Computed values

- amorphous SiO2 with a surface OH density of 4.1 nm⁻², gain peak (mostly the bend of OH bonded to Si) in the infrared difference spectrum (after less before, reacting groups only, field normal to the surface, 20 cm-1 line width) of the step O-H* + Si(nPr)(OMe)3 → O-Si(nPr)(OMe)2* + MeOH, 1.5 nm² cell: r2SCAN+rVV10 (remark: not checked against measurements; one small patch, and a learned potential made the glass; the product may have lower forms) infrared intensity gained (per cell, as that of one line of the same height) 39 km/mol